First-principles data

With r2SCAN, we obtain for the Ba2NF(10-10) surface in R-3m (5.7 Å slab) a surface energy γ of 0.61 J/m^2.

Calculations on Na substituting for Sc in AlB2-type ScB2 in P6/mmm (1 in 8) with HSE06 yield a substitution energy of 4.32 eV.

Calculations on a neutral O_i center in Hf2Se3Te in C2/m (24 atoms/cell) with HISS yield a near-Fermi-level density of states (DOS, window half-width ≈ 0.4 eV) of 0.006 states/eV per atom.

Calculations on a 2D sheet of TiSn2TaS8 in P2/m (thickness 1 layer) with HSE06+D3(BJ) yield a calculated energy band gap of 0.00 eV.

Calculations on the Hf2TaC2N(11-20) surface in P3m1 (8.0 Å slab) with r2SCAN+SOC yield a work function Φ of 3.32 eV.

With HSE06, we obtain for the Rh5CuAl4(110) surface in P4/mmm (4.2 Å slab) a calculated energy band gap of 0.00 eV.

With HSE06, we obtain for the (010) surface of PbCd3S4 in Cm (6.3 Å film) a calculated Eg^dir of 2.601 eV.

With r2SCAN+SOC, we obtain for a neutral F_i center in In2Ga2N3As in Cm (32-atom supercell, referenced to the pure elements) (remark: doubtful: it includes the strain energy of another functional's geometry) a ΔEf of -3.36 eV.

With WC, we obtain for Hf3ZrCo4Zn2 in C2 a calculated energy band gap of 0.00 eV.

With LDA, we obtain for SrIrGe3 in Fmm2 a near-Fermi-level density of states (DOS, window half-width ≈ 0.4 eV) of 0.373 states/eV per atom.

With r2SCAN, we obtain for an Au_Pt center (site 1 of 3) in Yb3Pt4 in R-3 (1 in every 16 substituted) (remark: doubtful) a near-Fermi-level density of states (DOS, window half-width ≈ 0.4 eV) of 6.556 states/eV per atom.

With HSE06, we obtain for the FePt8(100) surface in I4/mmm (8.3 Å slab) a near-Fermi-level density of states (DOS, window half-width ≈ 0.2 eV) of 0.487 states/eV per atom, a spin polarization P close to the Fermi level of -9.74 % and a largest local magnetic moment (spin contribution) of 3.821 Bohr magnetons.